Computed values

Formula; Space group; Method; Result; observed
Li5ZnSnSb; R3m; HSE06 with spin-orbit coupling; "E_g,dir − E_g (HSE06+SOC) 0.97 eV; HSE06 band gap reduction due to spin-orbit coupling 0.18 eV"; -
Nb5B2P; I4/mcm, No. 140; r2SCAN; E_form -0.85 eV/atom; -
Fe2O3; C2/c; r2SCAN+U+rVV10; "crystallographic density D_x 4.84 g/cm3; energy above the convex hull of competing phases 57 meV/atom"; Fe2O3 (haematite, R-3c): density 5.3 g/cm³ (specific gravity)
chromium niobate; Pnc2, No. 30; PBE; "site magnetic moment (max.) 2.34 Bohr magnetons; magnetization 0.53 T; lowest energy among non-FM spin configurations, referenced to FM 5 meV per magnetic atom"; -
Sr2VO3Cl; P4/nmm; r2SCAN+U+rVV10; calculated direct band gap 0.66 eV; -
Mg2Al2SbN5; P2_1, No. 4; diffusion Monte Carlo on cohesion (with LDA's fixed nodes); DMC cohesive energy 4.71 eV/atom; -
magnesium hexafluorozirconate; Cmcm, No. 63; HSE06; calculated energy band gap 9.10 eV; -
Zr2Fe3Si; R-3m; PBE; "crystallographic density D_x 7.26 g/cm3; energy above the convex hull of competing phases 15 meV/atom; cohesion energy 5.81 eV/atom; density of states at the Fermi level 0.50 per eV per atom"; -